AlCu3La2 (10-10) (space group P63/mmc), 14.4 Å slab by PET-OMat-S (machine-learned potential) => surface energy 0.75 J/m2
Cu3Pt (100) (space group I4/mmm), 7.4 Å slab by HSE06 (remark: doubtful: it includes the strain energy of another functional's geometry) => surface energy 1.61 J/m2
ScNbRuRh (space group F-43m), (110) surface, 6.7 Å film by SevenNet-0 (machine-learned potential) => surface energy 1.45 J/m2
Zr5ScN6 (010) (space group C2/m), 14.5 Å slab by SevenNet-l3i5 (machine-learned potential) => surface energy 2.30 J/m2
InNiSc2 (110) (space group P4/mmm), 4.5 Å slab by HSE06 (remark: doubtful: it includes the strain energy of another functional's geometry) => surface energy 1.12 J/m2
WAgCu (space group I4mm), (100) surface, 10.9 Å film by SevenNet-l3i5 (machine-learned potential) => surface energy 1.99 J/m2
FeMnYSi2 (100) (space group I-4m2), 7.7 Å slab by r²SCAN (remark: doubtful: it includes the strain energy of another functional's geometry) => surface energy 2.06 J/m2
Al6CuRu2 (100) (space group C2/m), 12.5 Å slab by r²SCAN => surface energy 1.70 J/m2
MgSrBa2 (110) (space group P4mm), 6.0 Å slab by HSE06 (remark: doubtful: it includes the strain energy of another functional's geometry) => surface energy 0.33 J/m2
Al4Ni2Co3Ru3 (100) (space group P2/m), 12.1 Å slab by r²SCAN (remark: doubtful) => surface energy 2.18 J/m2
chalcopyrite CuGaTe2 (space group I-42d), (110) surface, 4.2 Å film by LDA (remark: doubtful: it includes the strain energy of another functional's geometry) => surface energy 0.51 J/m2
Pb2SSe (100) (space group P4/nmm), 13.0 Å slab by r²SCAN => surface energy 0.29 J/m2
Al2AgAu2Sr (11-20) (space group P-3m1), 8.8 Å slab by PET-OMat-S (machine-learned potential) => surface energy 0.84 J/m2
GaIn4As4Sb (010) (space group Imm2), 8.6 Å slab by r²SCAN => surface energy 0.52 J/m2
AgRh2Zr2 (100) (space group P4/mbm), 7.5 Å slab by PBEsol => surface energy 2.04 J/m2
Ni3Sn-type InNi3 (0001), 6.2 Å slab by PBEsol => surface energy 1.77 J/m2
AlMo4Nb2Ti (10-10) (space group R-3m), 5.2 Å slab by PBEsol => surface energy 2.80 J/m2
NiSn6Bi (space group C2/m), (110) surface, 17.1 Å film by r²SCAN => surface energy 0.52 J/m2
Ti6N5 (110) (space group C2/m), 8.5 Å slab by r²SCAN => surface energy 2.66 J/m2
RuMoHf2 (110) (space group P4/mmm), 11.4 Å slab by HSEsol (remark: doubtful: it includes the strain energy of another functional's geometry) => surface energy 2.72 J/m2
RuNb2Ta2 (001) (space group I4/mmm), 16.3 Å slab by r²SCAN => surface energy 3.29 J/m2
Cd3ZnTe4 (space group Pmc21), (110) surface, 8.6 Å film by PBEsol => surface energy 0.36 J/m2
Cu2Pt3 (110) (space group P4/m), 4.3 Å slab by rev-vdW-DF2 (remark: doubtful: it includes the strain energy of another functional's geometry) => surface energy 2.25 J/m2
CeOBiS2 (101) (space group P4/nmm), 7.8 Å slab by MACE-MPA-0 (machine-learned potential) => surface energy 0.59 J/m2
CoIr3Si2 (110) (space group Pmc21), 3.5 Å slab by HSE06 (remark: doubtful: it includes the strain energy of another functional's geometry) => surface energy 2.38 J/m2
Rb2Cs3I5 (100) (space group C2/m), 22.9 Å slab by r²SCAN => surface energy 0.23 J/m2
FeMnCaGe2 (100) (space group I-4m2), 3.9 Å slab by LDA (remark: doubtful: it includes the strain energy of another functional's geometry) => surface energy 1.64 J/m2
Fe3Al (space group I4/mmm), (100) surface, 6.0 Å film by r²SCAN (remark: doubtful: it includes the strain energy of another functional's geometry) => surface energy 2.17 J/m2
GaRh2Mn (110) (space group Fm-3m), 6.3 Å slab by PBEsol => surface energy 2.10 J/m2
Pd4CaP2 (001) (space group P42/mnm), 9.2 Å slab by HISS (remark: doubtful: it includes the strain energy of another functional's geometry) => surface energy 1.26 J/m2
RuV2Ta (110) (space group F-43m), 8.6 Å slab by HSE06 (remark: doubtful: it includes the strain energy of another functional's geometry) => surface energy 2.96 J/m2
MgTaIrZn (space group F-43m), (110) surface, 8.9 Å film by LDA (remark: doubtful: it includes the strain energy of another functional's geometry) => surface energy 2.00 J/m2